Simulation summary

r2SCAN predicts that Ba<sub>4</sub>Zn<sub>4</sub>N (#139) has an electrons per atom (filled shells, Ba 5p) of 6.0, a band centre from the Fermi level (filled shells, Ba 5p) of -13.91 eV, an electrons per atom (filled shells, Zn 3d) of 10, a band centre from the Fermi level (filled shells, Zn 3d) of -7.17 eV, an electrons per atom (filled shells, N 2p) of 4.9 and a band centre from the Fermi level (filled shells, N 2p) of -2.54 eV.